MgCoO3 [P-1] | r2SCAN+U | mean spins with what they induce (Co) 1 μB